DFT results

Calculations on the aqueous process yielding the trigonal-bipyramidal anion [SiF5]⁻ from the octahedral anion [SiF5(H2O)]⁻ (singlet reactant and product) (balanced by liquid water) with LC-ωPBE-D3(BJ)/SMD//B3LYP-D4 with no outer waters (remark: not checked against measurements) yield a standard Gibbs free energy change at 25 °C of -9.9 kJ mol⁻¹. With PBE0-D3(BJ)/SMD//B3LYP-D4 with no outer waters, we obtain for the aqueous conversion of [Cu(C3H2O4)2(H2O)]²⁻ (square pyramidal, doublet, ligand bound by 4 carboxyl O) to [Cu(C3H2O4)2]²⁻ (square planar, doublet, ligand bound by 4 carboxyl O) (balanced by liquid water; ligand, in any protonation state: malonate) (remark: not checked against measurements) a standard Gibbs free energy change at 25 °C of -3.5 kJ mol⁻¹. With PBE0-D3(BJ)/SMD//B3LYP-D4 with no outer waters, we obtain for the aqueous conversion of [Hg(C2H8N2)(H2O)3]²⁺ (distorted square pyramidal, singlet, ligand bound by 2 amine N) to [Hg(C2H9N2)(OH)(H2O)]²⁺ (T-shaped, singlet, ligand bound by 1 amine N, protonated at amine N) (balanced by liquid water; ligand, in any protonation state: ethylenediamine) (remark: not checked against measurements) a standard Gibbs free energy change at 25 °C of -24.3 kJ mol⁻¹. With ωB97M-V/SMD//B3LYP-D4 with 12 explicit outer waters and a learned potential's vibrations, we obtain for the aqueous conversion of [Ce(OH)(H2O)8]²⁺ (capped square antiprismatic, doublet) to [Ce(OH)(H2O)7]²⁺ (square antiprismatic, doublet) (balanced by liquid water) (remark: not checked against measurements; unsure by about 10 kJ/mol) a standard Gibbs free energy change at 25 °C of 1.0 kJ mol⁻¹.